DFT results

r2SCAN predicts that the (201) surface of Mg3Ni2 in P4/mbm (remark: on (201), next to Ni) has a DFT-r2SCAN energy of side-by-side H$_2$ dissociation products of -1.55 eV.

r2SCAN gives the (101) face of Ga$_2$O$_{13}$Sn$_4$Zr in P2/m a γ$_{surf}$ of 1.52 J/m2.

PBEsol predicts that Na$_7$O$_6$P in Pna2$_1$ has a magnetization M of 0.00 μ_B/atom.

r2SCAN predicts that Ta in P6/mmm has a rigidity modulus of 43 GPa and a Young modulus of 121 GPa. As measured, Ta (bcc, Im-3m) has a shear modulus of 69.2 GPa. As measured, Ta (body-centered cubic, Im-3m) has a Young's modulus of 186 GPa (298 K).

RPBE gives the (001) face of Cd$_2$Pd$_5$Th in P4/mmm a γ$_{surf}$ of 0.93 J/m2.

r²SCAN+U predicts that the (112) surface of Y2NiHfO6 in P21/c has an ionization energy of 5.95 eV.

PBEsol predicts that the (20-21) face of GaIr$_3$Si$_2$Zr$_3$ in P-62m has a work function of 4.32 eV.

r2SCAN predicts that Na3PO3S in R3c has a formation energy per atom of -2.07 eV atom⁻¹.

r²SCAN+rVV10 gives Cd2P3Cl in C2/c a rigidity modulus of 26 GPa and a Young modulus of 66 GPa.

r2SCAN gives GdAg7GaV7F48 in Cm a mass density of 3.93 g/cm³, a decomposition energy (negative if stable) of 26 meV per atom and an E$_{coh}$ of 4.26 eV atom⁻¹.

r²SCAN+rVV10 gives Zn8SeS7 in Pmn21 a theoretical VBM–CBM gap of 2.26 eV.

r2SCAN gives Be$_3$HgTe$_4$ in I-42m a formation energy per atom of -0.36 eV atom⁻¹.